We ran r²SCAN on Mo at the Σ5 (310)[001] symmetric tilt grain boundary in fcc Rh (substituting on the most compressed Rh site, one solute atom per 0.91 nm²) (remark: this method missed its lab check) and found that its segregation energy from a substitutional site in bulk Rh (negative if bound) is -0.21 eV.